Simulation summary

PBEsol run on Ir1 Si1 Ta1 [F-43m] finished: low-frequency dielectric constant = 25.3
PBEsol run on Al1 Ir1 S1 [Pmn2₁] (remark: doubtful) finished: low-frequency dielectric constant = 25.8